Computed values

compound  case  functional  remark  result
Mo((CH3)3CN)(N(CH3)2)2 adsorbed on Mo(111)  -  r²SCAN+rVV10//rev-vdW-DF2  the same calculation in rev-vdW-DF2 missed its lab check  formation energy (reference phases: Mo(s), CH4(g), NH3(g), H2(g)) 3.20 eV
cyclo[C(CH3)CH2CH2CHCH]* on Ir(211)  -  r²SCAN+rVV10//rev-vdW-DF2  the same calculation in rev-vdW-DF2 missed its lab check  formation energy referenced to gas-phase CH4 and H2 3.50 eV
an interstitial N2 molecule in amorphous In-Zn oxide (In:Zn = 1:2)  at a site beside a void where it rests at charge 0 as an N2 molecule, with N bonded to no metal, and N bonded to In at 2.45 Å, Fermi level at the conduction band minimum, against N2 gas  DFT (r2SCAN)  a learned potential made the glass; not checked against measurements; without dispersion; one site in one model  formation energy in charge state 0 1.26 eV
cyclo[CCCH2CH2CHCHCH2CH]* on Ru(0001)  -  optB88-vdW//rev-vdW-DF2  the same calculation in rev-vdW-DF2 missed its lab check  formation energy referenced to gas-phase CH4 and H2 6.62 eV
CHCCHCHC adsorbed on Ni(111)  -  r²SCAN+rVV10//rev-vdW-DF2  the same calculation in rev-vdW-DF2 missed its lab check  formation energy referenced to gas-phase CH4 and H2 6.21 eV
C interstitial at SiO2/4H-SiC interfaces on the two polar faces  6.1 Å into the 4H-SiC from interface 2, the C face, (000-1), of 4H-SiC against SiO2, bonded to 1 C + 2 Si at charge +2, bonded to 4 Si at charge -2, Fermi level at the VBM of 4H-SiC, against graphite  hybrid DFT (HSE06)  one site in one model; a lower state of another sort isn't counted; the defect moves or rebonds away from this site; not checked against measurements  defect formation energy in charge state -1 9.00 eV
fluorine substituting for oxygen in amorphous InGaZnO4 with a low density of 5.24 g/cm³  O position with first-shell Zn at 1.99, 2.00 Å and In at 2.05, 2.16 Å in the undefected host, E_F at the CB minimum, (1/2)F2 and (1/2)O2 as energy references  HISS  a learned potential made the glass; not checked against measurements; one site in one model  formation energy in charge state +1 -0.16 eV
F occupying the oxygen site in amorphous 10:1:1 In-Ga-Zn oxide  mean over sites, Fermi level at the conduction band minimum, against ½F2 and ½O2  HSE06 (relaxed in HSE06)  a learned potential made the glass; not checked against measurements; the sites that gave a value needn't be typical; some sites trap no further electrons; some of its traps are shallow in r2SCAN, and may ionise in a larger cell  formation energy in charge state -1 0.84 eV
W(OH) adsorbed on W(110)  -  rev-vdW-DF2  this method missed its lab check  formation energy (reference species: W(s), H2O(g), H2(g)) -0.14 eV
SiIOC(CH3)(CHC(CH3)(O)) adsorbed on Si-terminated IrSi(011) (axes b < a < c)  -  RPBE//rev-vdW-DF2  the same calculation in rev-vdW-DF2 missed its lab check  formation energy against CH4(g), H2O(g), SiH4(g), HI(g) and H2(g) 3.65 eV
interstitial O2 in an amorphous In–Ga–Zn oxide with atomic ratio In:Ga:Zn = 3:1:1  at a site next to a void, relaxing in charge state 0 to triplet O2 with one O–In bond of 2.59 Å and the other O not bonded to any metal, Fermi level at the CBM, relative to O2 gas  DFT (r2SCAN)  a learned potential made the glass; not checked against measurements, and a related check on crystals missed; without dispersion; one site in one model; includes a lasting rearrangement of the glass  formation energy in charge state -1 0.44 eV
one added water molecule (whole or as two hydroxyls) in amorphous In-Zn oxide (In:Zn = 1:1)  at a site beside a void where it rests at charge 0 as two hydroxyls, with O bonded to Zn at 1.99 Å, Zn at 2.12 Å, Zn at 2.47 Å, and O bonded to Zn at 2.02 Å, In at 2.22 Å, Zn at 2.36 Å, Fermi level at the conduction band minimum, against water vapour  HISS  a learned potential made the glass; not checked against measurements, and a related check on crystals missed; without dispersion; one site in one model  formation energy in charge state 0 -0.90 eV
AlClI adsorbed on Al/Sc-terminated Al3Sc(111)  -  rev-vdW-DF2  this method missed its lab check  formation energy (reference phases: Al(s), HCl(g), HI(g), H2(g)) -3.32 eV
near-interfacial O_i defect in a SiO2/Si3N4 stack  0.5 Å into the amorphous Si3N4 from interface 1, bonded to 2 Si at charge +1, bonded to 2 Si at charge -2, Fermi level at the VBM of amorphous Si3N4, against O2 molecules  hybrid DFT (HSE06)  one site in one model; its depth differs with its charge; not checked against measurements  defect formation energy in charge state -2 2.57 eV
interstitial O near the interface of amorphous Al2O3 on amorphous InGaZnO4  0.5 Å into the amorphous InGaZnO4 from interface 1, bonded to 1 O at charge +2, bonded to 2 Ga + 1 Zn at charge -2, Fermi level at the VBM of amorphous InGaZnO4, against O2 molecules  hybrid DFT (HSE06)  one site in one model; includes a wider rearrangement of the stack; the defect moves or rebonds away from this site; not converged with the cell's size; not checked against measurements  defect formation energy in charge state -2 4.30 eV
fluorine incorporated in place of oxygen in an amorphous In-Ga-O network (In-to-Ga ratio of 3 to 1)  in place of an O atom that was bonded to Ga at 1.93 and 1.93 Å and In at 2.13 Å, Fermi level at the bottom of the conduction band, with 1/2 F2 and 1/2 O2 as references  DD-PBE0  a learned potential made the glass; not checked against measurements; one site in one model  formation energy in charge state +1 -1.09 eV; formation energy in charge state -1 2.15 eV
near-interface oxygen vacancy in a-Al2O3/a-SiO2  0.6 Å from interface 1 in a-Al2O3, coordinated by 1 Al and 1 Si, E_F at the a-Al2O3 VBM, chemical potential referenced to O2 molecules  DFT (r2SCAN)  one site in one model; a lower structure may be missing; not checked against measurements  defect formation energy in charge state +2 1.98 eV
N occupying the oxygen site in amorphous 1:1:4 In-Ga-Zn oxide  O position with first-shell Zn at 1.97, 1.97 Å and In at 2.08, 2.48 Å in the undefected host, E_F at the CB minimum, (1/2)N2 and (1/2)O2 as energy references  HISS  a learned potential made the glass; not checked against measurements, and a related check on crystals missed; one site in one model  formation energy in charge state +1 5.84 eV; formation energy in charge state -1 3.76 eV
SiI2CH3 on Si-terminated tetragonal MoSi2(112)  -  optB88-vdW//rev-vdW-DF2  the same calculation in rev-vdW-DF2 missed its lab check  E_form using CH4, SiH4, HI and H2 gases as references -2.74 eV
one added water molecule (whole or as two hydroxyls) in amorphous In-Ga-Zn oxide (In:Ga:Zn = 1:1:2)  mean over sites beside voids, Fermi level at the conduction band minimum, against water vapour  DD-PBE0  a learned potential made the glass; not checked against measurements, and a related check on crystals missed; without dispersion  formation energy (charge 0, as two hydroxyls) -1.07 eV; formation energy (charge 0, as a whole molecule) -0.48 eV
peroxide defect formed by hole self-trapping (charge state +2) in amorphous In-Ga-Zn-O (In:Ga:Zn = 5:1:3)  within a few Å of a VBM O site (initial bond lengths: O–Zn 2.00 Å, O–In 2.09 and 2.14 Å), E_F = E_CBM, vs. defect-free film  hybrid DFT (HSE06)  a learned potential made the glass; not checked against measurements, and a related check on crystals missed; one site in one model  formation energy in charge state +2 2.44 eV
Ta(CH3C(CH2)CH3)F4 adsorbed on a (110)-oriented, aluminum-terminated Al3Ta substrate  -  RPBE//rev-vdW-DF2  the same calculation in rev-vdW-DF2 missed its lab check  formation energy (reference phases: Ta(s), CH4(g), HF(g), H2(g)) -1.10 eV
near-interface oxygen vacancy in a-HfO2/a-InGa3Zn2O8  1.4 Å from interface 1 in a-InGa3Zn2O8, coordinated by 2 Ga and 1 Hf, E_F at the a-InGa3Zn2O8 VBM, chemical potential referenced to O2 molecules  DFT (r2SCAN)  one site in one model; includes a wider rearrangement of the stack; not checked against measurements  defect formation energy in charge state +1 1.60 eV
fluorine interstitial (F_i) in a-In-Ga-Zn-O with In:Ga:Zn = 5:1:6  site occupied as fluoride at defect charge -1, F bound 2.12 Å from Zn and 2.12 Å from In, electron chemical potential at the CBM, ½F2 reference state  HSE06 (relaxed in HSE06)  a learned potential made the glass; not checked against measurements; one site in one model  formation energy in charge state -1 -2.81 eV